Compound  Space group  Case  Method  Result
Cu2Ga2SeS3  C2  -  r2SCAN  r2SCAN-BTE κ_l ∥ a at 300 K 9.45 W/(m K); component of the lattice thermal conductivity tensor along b at 300 K (DFT-r2SCAN, BTE) 8.20 W/(m K); c-axis phonon thermal conductivity κ_ph at T = 300 K (Boltzmann transport equation, r²SCAN meta-GGA) 9.66 W/(m K); thermal-conductivity-weighted median phonon mean free path at 300 K from r2SCAN BTE calculations 193.7 nm; average lattice thermal conductivity κ_L at 300 K without isotope scattering (Boltzmann transport equation, r2SCAN) 9.27 W/(m K); relative weight of four-phonon processes in the scattering of heat-conducting phonons at 300 K (r2SCAN Boltzmann transport) 12.8 %
orthorhombic DyFe₄Si₂  No. 58  NSP calculation  r2SCAN  E_form -0.11 eV atom⁻¹